At the rVV10 level, Ge$_2$VSbTe$_5$ (space group P3m1) shows a calculated bandgap of 0.00 eV.
According to PBEsol, Ba$_2$FeNbO$_6$ (space group P4/mmm) (ε$_{biax}$ = +0.8% in the (110) plane) has a calculated bandgap of 0.00 eV.
According to revPBE+D3(BJ), Zn$_2$As$_2$O$_7$ (space group C2/m) (constrained to the Cd$_2$As$_2$O$_7$ lattice) has a calculated bandgap of 1.25 eV.
At the PBEsol level, a two-dimensional crystal of GaS (constrained to the GaSe lattice) shows a calculated bandgap of 1.53 eV.